DFT results

The Li_{Zn}–Mg_{Zn} pair in zinc(II) oxide was studied in PBE0, where its acceptor ionization energy (0/1-) equals 0.50 eV. Within DD-RSH-CAM, a Ni_{i} center in ferroelectric orthorhombic zirconium dioxide is found to have a trap level Et − Ev (1-/2-) of 6.15 eV and a trap depth Ec − Et (1-/2-) of 0.29 eV. Within r2SCAN with HSE06 band edges, a B_{Si} center in low quartz (silicon dioxide) (remark: further charges may be stable) is found to have a zero-phonon transition energy for electron capture by the q = 0 defect of 4.86 eV, a relaxation energy for electron capture in charge state 0 of 1.53 eV, a mean phonon energy ħω for electron capture at q = 0 of 103 meV, a Huang–Rhys factor S (lower bound, electron capture, q = 0) of 14.9, a classical barrier for nonradiative electron capture in the 0 charge state of 1.80 eV and a PL peak position for radiative electron capture by the 0 charge state of 3.32 eV. Within DFT-r2SCAN, W2As3(001) surface [C2/m] (terminated by WAs over As) is found to have a specific surface energy of 1.54 J m⁻². A V_{Cu} center in HgCu2O4 [I41/a] (in equilibrium with the competing phases the host would decompose into) was studied in r2SCAN with HSE06 band edges (remark: further charges may be stable), where its formation energy (charge +1, Fermi level at VBM) equals 1.02 eV, its formation energy (charge -1, Fermi level at VBM) equals 3.88 eV, its formation energy (charge -2, Fermi level at VBM) equals 6.36 eV and its formation energy (charge -3, Fermi level at VBM) equals 8.07 eV. Within r2SCAN+rVV10 with HSE06 band edges, I vacancy in RbMgAsI6 [P312] is found to have a trap level Et − Ev (1+/0) of 1.55 eV, a donor ionization energy (1+/0) of 1.67 eV, an acceptor ionization energy (0/1-) of 2.29 eV and a trap depth Ec − Et (0/1-) of 0.92 eV. anti-Ruddlesden-Popper Na4OI2(100) surface (terminated by Na4OI2 over Na4OI2) was studied in DFT-r2SCAN, where its specific surface energy equals 0.30 J m⁻². Within r2SCAN with HSE06 band edges, Sn on C's site in Si2(CN2)N2 [Aea2] (remark: further charges may be stable) is found to have a trap level Et − Ev (1+/0) of 0.92 eV, a donor ionization energy (1+/0) of 4.85 eV, an acceptor ionization energy (0/1-) of 2.75 eV, a trap depth Ec − Et (0/1-) of 3.02 eV, a trap level Et − Ev (1-/2-) of 3.68 eV and a trap depth Ec − Et (1-/2-) of 2.10 eV. Within r2SCAN+rVV10 with HSE06 band edges, an As_{Te} center in digallium pentatelluride [Cmc21] (4a site (0, 0.24, 0.27), most favorable growth conditions for the defect) is found to have an E_form (EF at midgap) of 0.36 eV. MnTiSi2(010) surface [Pbam] (terminated by a half-occupied layer of Mn over 2 Ti) was studied in DFT-r2SCAN, where its specific surface energy equals 2.07 J m⁻². Within r2SCAN with HSE06 band edges, a Ta_{i} center in zinc blende cadmium sulphide [F-43m] (remark: further charges may be stable) is found to have a no. of unpaired e⁻ (charge +5) of 0.00, a no. of unpaired e⁻ (charge +4) of 1, a no. of unpaired e⁻ (charge +2) of 1 and a no. of unpaired e⁻ (charge +1) of 2. A K_{Ba} center in melilite-type barium magnesium disilicate was studied in r2SCAN with HSE06 band edges (remark: further charges may be stable), where its acceptor ionization energy (0/1-) equals 1.56 eV and its trap depth Ec − Et (0/1-) equals 4.71 eV.